Calculated properties

When PtSc$_{2}$S$_{4}$ (Cmmm) is calculated with r²SCAN+rVV10, the density is 5.15 g/cm³, the energy above competing phases is 171 meV/atom, the cohesive energy is 5.40 eV/atom and the states at Fermi level is 0.21 per eV per atom.

When Na$_{2}$FeI$_{4}$ (Amm2) is calculated with r²SCAN+U+rVV10, the magnetic moment is 0.00 μB/atom.

When ZnGa$_{2}$TiO$_{6}$ (Cm) is calculated with r²SCAN, the formation energy is -2.37 eV/atom.

We ran r²SCAN+U on Cr$_{4}$BO$_{8}$ (Pnma) and found that its shear modulus is 127 GPa and its Young's modulus is 321 GPa.

When In$_{2}$SiS$_{5}$ (P2$_{1}$/c) is calculated with r²SCAN+rVV10, the density is 3.00 g/cm³, the energy above competing phases is 75 meV/atom and the cohesive energy is 3.88 eV/atom.

We ran HSE06 on K3Ag5F16 (P422) and found that its calculated least direct gap is 1.79 eV and its calculated band gap with spin-orbit coupling is 1.64 eV.

When Cu$_{5}$NbO$_{4}$ (Immm) is calculated with r²SCAN, the density is 6.75 g/cm³, the energy above competing phases is 265 meV/atom, the cohesive energy is 4.70 eV/atom and the states at Fermi level is 0.35 per eV per atom.

We ran HSE06 on Ba$_{3}$P$_{2}$F$_{4}$ (C222) and found that its calculated band gap is 1.30 eV.

We ran r²SCAN on the (100) surface of CsBO2 (I4/mcm) and found that its surface energy is 0.20 J/m2.

We ran r²SCAN on Cu$_{2}$C (P$\bar{3}$m1) and found that its magnetic moment is 0.00 μB/atom.

When V$_{8}$WGe (C2/m) is calculated with r²SCAN, the formation energy is -0.13 eV/atom.

When TaMnB$_{2}$ (Pnma) is calculated with r²SCAN, the shear modulus is 181 GPa and the Young's modulus is 437 GPa.

We ran r²SCAN on FeAgAl2 (C2/m) and found that its magnetic moment is 0.00 μB/atom.

When Dy2Mn3Co7 (R3m) is calculated with r²SCAN, the density is 8.79 g/cm³, the energy above competing phases is 13 meV/atom and the states at Fermi level is 0.35 per eV per atom.

When NiFeHfO$_{5}$ (P$\bar{1}$) is calculated with r²SCAN+U, the magnetic moment is 0.44 μB/atom.

We ran r²SCAN on Sc$_{3}$CrC$_{4}$ (P6$_{3}$/mmc) and found that its formation energy is -0.41 eV/atom.

We ran r²SCAN+rVV10 on K2TeSe3 (P21/c) and found that its volume is 32.7 Å³/atom.

When La$_{2}$Fe$_{4}$AlSi$_{3}$ (Amm2) is calculated with r²SCAN (remark: the magnetic order is undecided), the largest atomic moment is 2.62 μB, the magnetisation is 0.00 T, the size of the spin polarisation at Fermi level is 0.00 % and the lead of parallel spins over the best other order is -4 meV per magnetic atom.

We ran r²SCAN on CaSn$_{2}$Se$_{4}$F$_{2}$ (P$\bar{3}$m1) and found that its formation energy is -1.61 eV/atom.

When BiPtO$_{4}$ (R$\bar{3}$) is calculated with r²SCAN+rVV10, the formation energy is -0.85 eV/atom.

When RbNaS2 (P-62m) is calculated with r²SCAN+rVV10, the magnetic moment is 0.00 μB/atom.

We ran r²SCAN+rVV10 on Ca$_{5}$P$_{3}$ (P6$_{3}$/mcm) and found that its volume is 24.4 Å³/atom.

When Cu$_{5}$FeO$_{4}$ (I$\bar{4}$m2) is calculated with HSE06, the magnetic moment is 0.00 μB/atom.

We ran r²SCAN on Ca$_{5}$Cu$_{4}$S$_{7}$ (P6$_{3}$/mmc) and found that its formation energy is -1.60 eV/atom.